Calculated properties

Within r²SCAN+rVV10, the reaction Si-N + H2 → Si-H + H-N of one molecule with one Si-N bond in amorphous silicon nitride with 20 at.% incorporated H (SiN:H, simulated as Si44N62H26) (attack on the Si of one SiN4 unit, at a 1.78 Å bond selected for a low-lying product, leaving N shared by 3 Si at 124° and 124° to that bond) (remark: the glass is a bond-switching model) is found to have a computed gap of the cell at Γ (before the molecule comes) of 3.98 eV, a computed gap of the cell at Γ (with the molecule beside it, before it reacts) of 3.99 eV, a computed gap of the cell at Γ (at the transition state) of 4.17 eV and a computed gap of the cell at Γ (in the product) of 4.17 eV.
the aqueous equilibrium [TiO(H2O)5]²⁺ + NH3 ⇌ [TiO(NH3)(H2O)4]²⁺ + H2O was studied in PBE0-D3(BJ)/SMD//B3LYP-D4 with no outer waters (remark: not checked against measurements, and ωB97M-V/SMD's mean absolute error on binding constants is 8.1 log units), where its log10 of the equilibrium constant at 25 °C equals 6.0.